SnHfS2Se2, nanosheet
functional: DFT (PBE)
mean distance to the nearest neighbour: 2.590 Å
height between the outermost atoms: 3.086 Å
lattice constant a: 3.721 Å
lattice constant b: 6.606 Å
mean distance from the Hf site to its 6 nearest neighbours: 2.641 Å